DFT results

In2Mg4Rh3Pt3 (space group #123), SL with (m, n) = (1, 1) | rev-vdW-DF2 (remark: doubtful) | density of states within about 0.4 eV of the Fermi level 0.277 states/eV per atom
Sr2Au3Al4As (space group P-4m2) | DFT-HSE06 | density of states within about 0.4 eV of the Fermi level 0.372 states/eV per atom
SrBaO8 (space group #10), SL with (m, n) = (1, 1) | DFT (LDA) (remark: doubtful: it includes the strain energy of another functional's geometry) | formation energy -1.37 eV/atom
BiCs2SbTe4 (space group #6), SL with (m, n) = (1, 1) | PET-OMat-S (machine-learned potential) | bulk modulus 24 GPa
TaSeS (space group #160), SL with (m, n) = (1, 1) | SCAN+rVV10 | density of states within about 0.4 eV of the Fermi level 0.621 states/eV per atom
LaFePdSb2 (space group P4/nmm) | optB88-vdW (remark: doubtful: it includes the strain energy of another functional's geometry) | formation energy -0.51 eV/atom
SnAlTi6 (space group #187), SL with (m, n) = (1, 1) | DFT-r2SCAN | density of states within about 0.4 eV of the Fermi level 0.980 states/eV per atom
ScInTe2 (space group P-6m2), 2 + 2 superlattice | optPBE-vdW | formation energy -0.84 eV/atom
Ga2AuCuTa8 (space group #89), SL with (m, n) = (1, 1) | DFT-r2SCAN | density of states within about 0.4 eV of the Fermi level 0.605 states/eV per atom
Ag2Pd2Rh2ZrHf (space group #47), SL with (m, n) = (1, 1) | DFT-r2SCAN | mean distance from Hf to its 12 nearest neighbours 2.839 Å
YSe2 (space group Immm) | DFT-r2SCAN | lattice constant a 4.013 Å | lattice constant b 5.433 Å | lattice constant c 13.61 Å | density 5.523 g/cm³ | mean distance to the nearest neighbour 2.778 Å | mean distance from Se to its nearest neighbour 2.753 Å
MoTiS2Se2 (space group #156) | DFT (LDA) | volume 18.7 Å³/atom
InAgSeS (space group #160), SL with (m, n) = (1, 1) | DFT-PBEsol | density 6.794 g/cm³ | mean distance to the nearest neighbour 2.707 Å | lattice constant a 3.850 Å | lattice constant c 19.07 Å | mean distance from Se to its 6 nearest neighbours 2.769 Å | mean distance from S to its 6 nearest neighbours 2.696 Å
full-Heusler Co2MnSi | DFT-r2SCAN | density of states within about 0.4 eV of the Fermi level 0.304 states/eV per atom | spin polarisation near the Fermi level 85.85 % | largest spin moment on one atom 3.153 μB | orbital moment of the most magnetic element 0.010 μB [observed: ordered moment = 3.57 μB (Heusler, for Mn)]
YSiGe (space group #119), SL with (m, n) = (1, 1) | mBEEF (remark: doubtful: it includes the strain energy of another functional's geometry) | formation energy -0.49 eV/atom
AlRe4W (space group #216) | AM05 | calculated band gap 0.00 eV